Calculated properties

B3LYP-D4/C-PCM predicts that Ga–N bond cleavage in GaCl2(H2O)-NHGa(OH)2(H2O) (a cluster model of GaN) by HCl in aqueous solution (3 further explicit waters, etchant at 1 mol/L, its parts already together, a path on which the metal first binds the new group) (remark: this method missed its lab check; the metal has fewer neighbors than in many solids, so may react far more easily than its film; the metal may hold too few waters; ωB97M-V's barriers on metals are below measured ones; forms with a further bridge, which can be much lower, were left out) has a Gibbs free energy increase at 25 °C between the two points that define the ωB97M-V barrier of 71.3 kJ/mol.